DFT results

r²SCAN gives Sr2Ir4Sn3Sb [P-4m2] an average QTAIM atomic volume of Sr of 18.4 Å³, an average QTAIM atomic volume of Ir of 26.0 Å³, an average QTAIM atomic volume of Sn of 19.9 Å³ and an average QTAIM atomic volume of Sb of 21.6 Å³.